| crystal | case | functional | bond length from Mn to the ligand's sulfuryl O [Å] | bond length from Mn to hydroxide [Å] | shortest bond length from Mn to water [Å] | longest bond length from Mn to water [Å] |
|---|---|---|---|---|---|---|
| [Mn(SO$_{4}$)(OH)(H$_{2}$O)$_{4}$]⁻ in aqueous solution | distorted octahedral, sextet, ligand bound by 1 sulfuryl O; ligand, in any protonation state: sulfate | B3LYP-D4/C-PCM with no outer waters | 2.144 | 2.051 | 2.252 | 2.472 |